Computed values

Q: What does hybrid DFT (HSE06) give for Al on Si's site next to B on C's site in 4H-SiC in P63mc (4H polytype, charge +1, spin 1/2, on the hexagonal site of Si and the quasi-cubic site of C, about Cs symmetry, nucleus: Si with 3 C at 1.87 to 1.90 Å and 1 B at 1.93 Å, 1.93 Å from the atom with the most spin) (remark: this charge is never the stable one; probably depends on the cell's size; the isotropic part lacks core polarization)?
A: The isotropic ²⁹Si hyperfine coupling a is 12.4 MHz and the axial ²⁹Si hyperfine coupling b (A∥ = a + 2b) is 0.52 MHz.